1. CuBr2 (P-3m1): rev-vdW-DF2 ρ 5.322 g/cm3, mean nearest-neighbor separation 2.579 angstrom, unit-cell parameter a 3.699 angstrom, lattice constant c 5.879 angstrom, mean Cu-site bond distance (CN = 6) 2.579 angstrom [experimental value: CuBr2 (monoclinic, C2/m): density 4.77 g/cm³ (298 K)]
2. SiZrTa2O8 (P-4m2): PBE ρ 7.797 g/cm3, mean nearest-neighbor separation 2.005 angstrom, unit-cell parameter a 3.526 angstrom, lattice constant c 10.44 angstrom, mean Si-site bond distance (CN = 4) 2.002 angstrom
3. MnFeCoPt (Pmm2): PBEsol ρ 12.55 g/cm3, mean nearest-neighbor separation 2.457 angstrom, unit-cell parameter a 2.626 angstrom, cell length b 3.524 angstrom, lattice constant c 5.217 angstrom, mean Pt-site bond distance (CN = 12) 2.619 angstrom
4. ordered Cd0.75Zn0.25S (Cmmm): PBEsol ρ 5.841 g/cm3, mean nearest-neighbor separation 2.539 angstrom, unit-cell parameter a 7.542 angstrom, cell length b 10.60 angstrom, lattice constant c 3.777 angstrom, mean radius of the first coordination shell around the sulfur site 2.620 angstrom
5. InFeNAs (P3m1): r2SCAN ρ 6.732 g/cm3, mean nearest-neighbor separation 2.085 angstrom, unit-cell parameter a 2.988 angstrom, lattice constant c 8.282 angstrom, mean Fe-site bond distance (CN = 3) 1.802 angstrom
6. HfTiSi2N4O2 (P1): PBE ρ 4.443 g/cm3, mean nearest-neighbor separation 1.746 angstrom, unit-cell parameter a 5.300 angstrom, cell length b 5.439 angstrom, lattice constant c 5.574 angstrom, mean Ti-site bond distance (CN = 4) 1.932 angstrom
7. GeSi3O8 (P312), P312 order with 50% unlike pairs: PBEsol ρ 2.430 g/cm3, mean nearest-neighbor separation 1.626 angstrom, unit-cell parameter a 5.067 angstrom, lattice constant c 17.51 angstrom
8. In (R-3m): PBE ρ 6.899 g/cm3, mean nearest-neighbor separation 3.307 angstrom, unit-cell parameter a 3.487 angstrom, lattice constant c 7.872 angstrom, mean In-site bond distance (CN = 3) 3.307 angstrom [experimental value: In (face-centred tetragonal, I4/mmm): density 7.31 g/cm³ (293 K)]